Computed values

When monoclinic Nb3Si4Zr [#6] is calculated with PET-MAD-S 1.6 (machine-learned potential), the bulk modulus is 176 GPa.

When LuH2 [Fm-3m] (on the lattice of LaH2) is calculated with PET-OMat-S (machine-learned potential), the bulk modulus is 19 GPa.